Simulation summary

At the r2SCAN molecular dynamics level, the recoil ejection of HfF from the surface of a-HfO2 carrying 6.7 OH nm⁻², 0.8 nm⁻² of which were then replaced by F (15.4 eV recoil of HfF as a whole along the outward surface normal, 6 Hf-O bonds to the surface, Hf 1.67 Å below the highest atom, 1.19 nm² cell, 0 K, single trajectory, departing fragment = kicked atoms plus any ligands still attached, minus any atoms that broke away) (remark: may be off, as the trajectory didn't conserve energy well; a learned potential made the glass) shows a drag-back force on the escaping fragment at 137.63 fs of 1.25 eV/Å, a drag-back force on the escaping fragment at 170.62 fs of -1.94 eV/Å, a drag-back force on the escaping fragment at 200.13 fs of -0.34 eV/Å, a drag-back force on the escaping fragment at 228.26 fs of 1.44 eV/Å and a drag-back force on the escaping fragment at 258.12 fs of -0.39 eV/Å.